## Bi2Si3O9 (P63/m), Zn substituting for Bi, 1 in 4
HSE06 results
remark: doubtful: a missing or small moment may come from starting with too little spin, or none
calculated widest gap near the Fermi level: 5.283 eV
calculated gap between filled and empty levels: 0.000 eV

## monoclinic Ga2ScYN4 (P2/m), neutral fluorine interstitial defect (F_i), 32-atom simulation cell
r2SCAN+D3(BJ)+SOC results
calculated widest gap near the Fermi level: 1.425 eV
calculated gap between filled and empty levels: 0.000 eV